DFT results

r2SCAN run on YScCu2 (space group P4/mmm) finished: energy width ΔE of the hyperbolic window = 0.00 eV, mean imaginary dielectric constant ε₂ due to interband transitions at wavelengths of 800 to 2500 nm = 29
r2SCAN run on intermetallic Dy5NiPb3 (space group #193) finished: interband contribution to ε2 at 3 eV = 11, interband contribution to ε2 at 5 eV = 10